- BaBiSbSe$_2$ (P4/nmm, no. 129): DFT-r2SCAN magnetic moment 0.00 μB/atom
- Pt$_2$Se (P$\bar{4}$m2, no. 115): r2SCAN+rVV10 volume per atom 19.7 A^3/atom
- CaAgO2 (C2/m): DFT-r2SCAN volume per atom 13.7 A^3/atom
- Zn$_4$Ge$_4$SbAs$_7$ (F$\bar{4}$3m, no. 216): DFT-r2SCAN enthalpy of formation -0.08 eV atom⁻¹